DFT results

When Hf2Ag in I4/mmm is calculated with DFT (PBEsol), the average DOS within approximately ±0.2 eV of the Fermi level is 0.415 states/eV per atom and the average electron speed at the Fermi level is 4.666 10⁵ m/s.
We ran HSE06@PBE on a 2D sheet of 4H-SnS2 in P63mc (4-layer stack) (remark: doubtful) and found that its ionisation energy is 7.2 eV. Measurements on SnS2 (P-3m1) find an ionisation energy of 6.44 eV (single crystal, 300 K, slight surface contamination, possible band bending, XPS).
We ran DFT (r2SCAN) on a slab model of the (010) surface of TaTiSi2 (~10 Å thick, indexed on the ordered crystal's axes, outermost Ta replaced by Hf) and found that its vacuum work function is 3.8 eV.
We ran HSE06@PBE on BiNbC2 in R3m and found that its theoretical E_g (direct) is 1.476 eV.
When a 2D sheet of W3S4Se2 in Cm (number of layers: 1) is calculated with DFT-LDA (remark: doubtful), the CBM depth below vacuum is 3.7 eV.
When a substitutional carbon impurity at the germanium site (C_Ge) (site 4 of 4) in Ge2Si5 in Imm2 (substituted fraction x = 1/8) is calculated with DFT-LDA (remark: doubtful: it includes the strain energy of another functional's geometry), the substitutional energy is 1.3 eV.
We ran DFT (r2SCAN) on the (110) surface of Pb2SSe in P2/m (11.0 Å film) and found that its surface formation energy is 0.4 J/m^2.
When YScAl3N5 in Imm2 is calculated with SevenNet-l3i5+D3(BJ) (machine-learned potential), the volume per atom is 10 Å³/atom.
We ran DFT (PBE) on ordered GaAs0.25P0.25Sb0.5 in Pm and found that its E_form is -0.2 eV/atom.
We ran PET-OMat-S (machine-learned potential) on the K2NaCl3 (110) surface in I4/mmm (12.4-Å-thick slab) and found that its surface formation energy is 0.1 J/m^2.
When a slab model of the (100) surface of HfO2 (thickness ≈ 10 Å) is calculated with LAK, the theoretical E_g (direct) is 4.630 eV.
When MgCN2 in C2/m is calculated with DFT-LDA (remark: doubtful), the CBM effective mass is 0.92 mₑ.